[PBEsol + transition-state theory with r2SCAN vibrations] TiSi in Pnma, 0.2 at.% excess Ti (remark: the same calculation in r2SCAN missed its lab check on diffusion in compounds; leaves out a mechanism that could be faster; a lower path may exist): local Arrhenius slope at 300 °C, as an activation energy, of the net-transport (not tracer) diffusivity of Ti in the b direction = 1.34 eV, log10 of the mass-transport (non-tracer) diffusion coefficient of Ti along the b axis in cm²/s at 100 °C = -24.2, log10 of the mass-transport (non-tracer) diffusion coefficient of Ti along the b axis in cm²/s at 300 °C = -17.8, log10 of the mass-transport (non-tracer) diffusion coefficient of Ti along the b axis in cm²/s at 400 °C = -16.1